According to DFT (r2SCAN), Th2C(01-11) (#164) has a work function of 3.14 eV.

At the r²SCAN+rVV10 level, Ba2ThAs2Se (#164) shows a net moment of 0.00 μB per atom.

At the DFT (r2SCAN) level, the (10-10) surface of FeCoP (P-62m) shows a work function of 4.54 eV.

According to DFT (r2SCAN), RhZr7Sn15WO48 (P1) has an energy of formation of -2.27 eV per atom.

According to r²SCAN+U, Ni6PtO8 (Fm-3m) has a net moment of 0.00 μB per atom.

According to DFT (r2SCAN), Os2MnSi (#225) has a largest atomic moment of 3.13 μB, a magnetisation of 0.00 T, a size of the spin polarisation at Fermi level of 0.00 % and a lead of parallel spins over the best other order of -42 meV per magnetic atom.

According to hybrid DFT (HSE06), CsYSe2 (P63/mmc) has a computed least direct gap of 3.52 eV and a computed band gap with spin-orbit coupling of 2.59 eV.

According to RPBE, Ti4AgGa7Al4(111) (#71) has an adsorption energy of OH by RPBE of -0.80 eV.